Ti5FeIr4 in P4/mmm by DFT (r2SCAN) → magnetic moment 0.06 μB per atom
ErHO in F-43m by DFT (r2SCAN) → electron effective mass 0.63 electron masses
BaYMn2O6 in C2/m by r2SCAN+U → plasma frequency 3.07 eV, rms Fermi velocity 5.77 ×10⁵ m/s, resistivity times mean free path 31.5 ×10⁻¹⁶ Ω m², lowest plasma frequency 2.78 eV, highest plasma frequency 3.40 eV, resistivity times mean free path along best axis 29.1 ×10⁻¹⁶ Ω m²
hexagonal Y3PtZn3Ge2 in P-62m, no. 189 by DFT (r2SCAN) → states at the Fermi level 0.37 per eV per atom
rhombohedral Mg3Zr2 in R-3m, no. 166 by DFT (r2SCAN) → absorption of a small sphere in water (400 to 700 nm) 14 μm²/μm³, absorption of a small sphere in water (700 to 1350 nm) 2.8 μm²/μm³
monoclinic Ce2TiReN6 in P2_1/c, no. 14 by DFT (r2SCAN) → colour CIELAB (L*) 74, colour CIELAB (a*) -1, colour CIELAB (b*) 4, colour CIELAB (C*) 4
orthorhombic TiTaZn in Cmme, no. 67 by DFT (r2SCAN) → unscreened plasma energy of free electrons 4.59 eV, least unscreened plasma energy over polarisations 3.41 eV, lowest plasmon 17.69 eV, plasmonic quality −ε1/ε2 at 633 nm 0.05, sunlight absorbed by an opaque piece 37 %, daylight through a 10 nm film 24 %
Co2PdTe4 in Fd-3m by DFT (r2SCAN) → states at the Fermi level per eV per atom of its element (Co 3d) 0.38, states at the Fermi level per eV per atom of its element (Pd 4d) 0.26, states at the Fermi level per eV per atom of its element (Te 5s) 0.009, states at the Fermi level per eV per atom of its element (Te 5p) 0.29
monoclinic SrOs2O8 in C2/m, no. 12 by r2SCAN+rVV10 → field gradient Vzz (Sr) 5.12 ×10²¹ V/m², field gradient's asymmetry (Sr) 0.79, quadrupole coupling size (Sr) 37.8 MHz, highest NQR line (Sr) 5.97 MHz
Mn2Fe4Al2C in P4/mmm by DFT (r2SCAN) → field gradient Vzz (Mn) -7.59 ×10²¹ V/m², field gradient's asymmetry (Mn) 0.05, quadrupole coupling size (Mn) 60.5 MHz, highest NQR line (Mn) 18.1 MHz, field gradient Vzz (Al) 0.13 ×10²¹ V/m², field gradient's asymmetry (Al) 0.00
LaYInSn in Amm2 by DFT (r2SCAN) → magnetic moment 0.14 μB per atom
RbGdZnSe3 in Cmcm by r2SCAN+rVV10 → distance to the next valence band of its spin 0.00 eV
V12Sn3P in Pmmm by DFT (r2SCAN) → magnetic moment 0.00 μB per atom
FeSi2O6 in C2/c by r2SCAN+U+rVV10 → mean Bader charge (Fe) 2.00 e, mean Bader charge (Si) 3.35 e, mean Bader charge (O) -1.45 e
tetragonal YNi9Cu2 in P4/mbm, no. 127 by DFT (r2SCAN) → magnetic moment 0.43 μB per atom
LaNiAu in C2/m by DFT (r2SCAN) (remark: metallic, and in good metals electrons carry most of the heat) → bulk over shear modulus 7.40, longitudinal sound speed 3.22 km/s, transverse sound speed 1.09 km/s, mean sound speed 1.24 km/s, Debye temperature 131 K, minimum lattice thermal conductivity 0.38 W/(m K)